Calculated properties

## ordered Zr₀.₅Ti₀.₅I₂, Ta-on-Zr substitution (TaZr) in a sheet, 1/6 substitution
HSE results
net μ_spin per cell: 1 μ_B
maximum local spin moment: 1.321 μ_B

## CdZnPb2As4 [I-4]
GGA-PBEsol results
average volume per atom: 27.9 A^3/atom

## Pd8AuSn2 [P-1], Al substituting for Sn, 1 in 6
r²SCAN results
unit-cell edge length a: 4.102 Å
unit-cell parameter b: 6.474 Å
length of lattice vector c: 7.307 Å
mean distance between the dopant and its 12 nearest neighbours: 2.798 Å
change in cell volume per atom: -1.219 %

## tetragonal perovskite CsSrCl₃(1 0 0), film thickness 3.9 Å
HSE12s results
remark: doubtful: it includes the strain energy of another functional's geometry
specific surface energy: 0.25 J m⁻²

## orthorhombic YFe₆Ga₆ [Immm, #71], neutral vacancy on the Fe sublattice (VFe) (site 1 of 2), 26-atom cell, chemical potentials of the pure elements
GGA-PBEsol results
defect formation energy: 1.98 eV

## orthorhombic Y₂ScAu(1 0 0) [Imm2, #44], film thickness 10.7 Å
GGA-PBEsol results
electronic density of states near the Fermi level (within about 0.2 eV): 1.208 states/eV per atom

## Rh2CuAl [P4/mmm], neutral Cu-on-Al antisite, 32-atom cell, from the pure elements
GGA-PBEsol results
defect formation energy: 2.67 eV

## InAl3P4 [Cm], (010) surface, 9.8 Å film
GGA-PBEsol results
E_vac − E_VBM: 5.63 eV